- wurtzite manganese(II) oxide, (10-10) surface plane: PET-MAD MLIP molecular adsorption energy of H2 (MLIP-relaxed structures) -0.65 eV
- Cu4PtPd2 (space group No. 166), (0001) surface plane: PET-MAD MLIP molecular adsorption energy of H2 (MLIP-relaxed structures) -0.09 eV
- Ga4Co5Ge (space group No. 166), (11-20) surface plane: PET-MAD MLIP molecular adsorption energy of H2 (MLIP-relaxed structures) -0.34 eV
- IrRh5Se8 (space group No. 10), (100) surface plane: PET-MAD MLIP molecular adsorption energy of H2 (MLIP-relaxed structures) -0.08 eV
- GaNi6Ge2Sb (space group No. 26), (010) surface plane: PET-MAD MLIP molecular adsorption energy of H2 (MLIP-relaxed structures) -0.21 eV
- HgZn34PtTe36 (space group Pmm2), (010) surface: PET-MAD MLIP molecular adsorption energy of H2 (MLIP-relaxed structures) -0.06 eV
- Cu3Pd12Sb4 (space group No. 176), (0001) surface plane: PET-MAD MLIP molecular adsorption energy of H2 (MLIP-relaxed structures) -0.25 eV
- SnInCdNi9N3 (space group No. 156), (01-11) surface plane: PET-MAD MLIP molecular adsorption energy of H2 (MLIP-relaxed structures) -0.52 eV